First-principles data

With HSE06 hybrid DFT, we obtain for Pd substituting for Sn in stannite Cu2CdSnSe4 (space group I-42m) (1 in 4) a calculated HOMO-LUMO gap of 0.000 eV.